First-principles data

Calculations on tetragonal zircon BiO4V in I41/amd, tetragonal (gap: HSE06, wavelength: 193, period: 100, width: 30, height: 150) with Meep, on r2SCAN with the gap of HSE06 yield a wire-grid polarizer extinction ratio at 193 nm of 40.0 dB and a transmission of the wire grid at 193 nm of 19 %.

Calculations on Fe5TiO9 in P3c1 (gap: HSE06, wavelength: 193, period: 100, width: 30, height: 150) with Meep, on r2SCAN yield a wire-grid polarizer extinction ratio at 193 nm of 19.7 dB and a transmission of the wire grid at 193 nm of 27 %.

Calculations on Ag3PS4 in Cm with Meep, on r2SCAN+rVV10 with the gap of HSE06 yield a wire-grid polarizer extinction ratio at 193 nm of 33.2 dB and a transmission of the wire grid at 193 nm of 27 %.

With Meep, on r2SCAN, we obtain for ScHfPt6 in Fm-3m a wire-grid polarizer extinction ratio at 193 nm of 16.7 dB and a transmission of the wire grid at 193 nm of 29 %.

Calculations on Mg3TiSn2N6 in Pmc21 with Meep, on r2SCAN with the gap of HSE06 yield a wire-grid polarizer extinction ratio at 193 nm of 36.4 dB and a transmission of the wire grid at 193 nm of 26 %.

Calculations on Au2O8Pd5 in P-1, triclinic (gap: own, wavelength: 193, period: 100, width: 30, height: 150) with Meep, on r2SCAN with the gap of VASP's r2SCAN yield a wire-grid polarizer extinction ratio at 193 nm of 25.9 dB and a transmission of the wire grid at 193 nm of 28 %.

Calculations on Cu3Hf2LiO6 in C2/m, monoclinic with Meep, on r2SCAN+U with the gap of HSE06 yield a wire-grid polarizer extinction ratio at 193 nm of 24.1 dB and a transmission of the wire grid at 193 nm of 32 %.

With Meep, on r2SCAN with the gap of HSE06, we obtain for Ba2Fe4OS5 in P21, monoclinic a wire-grid polarizer extinction ratio at 193 nm of 57.6 dB and a transmission of the wire grid at 193 nm of 28 %.